Computed values

With MACE-MPA-0 (machine-learned potential), we obtain for GaAgV<sub>2</sub> [P4/mmm] a formation energy of 0.09 eV atom⁻¹.
With DFT-r2SCAN, we obtain for AuYO<sub>2</sub> [R-3m] a formation energy of -2.45 eV atom⁻¹.
Calculations on zirconium germanate (ZrGeO<sub>4</sub>) [Cmmm] with DFT-PBEsol yield a formation energy of -2.54 eV atom⁻¹.
With DFT-r2SCAN, we obtain for double perovskite strontium aluminum niobate a formation energy of -3.30 eV atom⁻¹.
Calculations on zirconium silicate (ZrSiO<sub>4</sub>) [F-43m] with SevenNet-l3i5 (machine-learned potential) yield a formation energy of -2.98 eV atom⁻¹. Measurements on ZrSiO4 (phase not stated) find a formation enthalpy of -484 kcal/mol (298 K).
Calculations on CoEuGe<sub>3</sub> [I4mm] with DFT-PBEsol yield a formation energy of -0.60 eV atom⁻¹.
Calculations on V<sub>5</sub>NbN<sub>3</sub> [Cm] with DFT (LDA) (remark: doubtful: it includes the strain energy of another functional's geometry) yield a formation energy of -1.23 eV atom⁻¹.
With DFT-r2SCAN, we obtain for lithium gallate (LiGaO<sub>2</sub>) [R-3m] a formation energy of -2.01 eV atom⁻¹.
Calculations on rhombohedral nickel carbide with DFT-HSE06 yield a formation energy of 0.12 eV atom⁻¹. Experimentally, Ni3C (hexagonal, R-3c) has a formation enthalpy of 36 kJ/mol, or 0.0933 eV/atom (298 K).
With DFT-PBEsol, we obtain for AlAcSrO<sub>4</sub> [I4mm] a formation energy of -3.21 eV atom⁻¹.
Calculations on AgBC4P3N [R3m] with DFT-PBEsol yield a formation energy of 0.88 eV atom⁻¹.
With r²SCAN+D3(BJ)-ATM, we obtain for CuPdRhZr [Pmmm] a formation energy of -0.66 eV atom⁻¹.
Calculations on ordered MgSi<sub>0.5</sub>Ge<sub>0.5</sub>P<sub>0.5</sub>Sb<sub>1.5</sub> [P1] with r²SCAN+D3(BJ) yield a formation energy of -0.17 eV atom⁻¹.
With DFT-HSE06, we obtain for Au5Cu [Pmmm] a formation energy of -0.03 eV atom⁻¹.
Calculations on CoHf<sub>5</sub> [P4/mmm] with DFT-HSE06 yield a formation energy of 0.05 eV atom⁻¹.
Calculations on PtMoNb<sub>2</sub> [Fm-3m] with DFT-r2SCAN yield a formation energy of -0.25 eV atom⁻¹.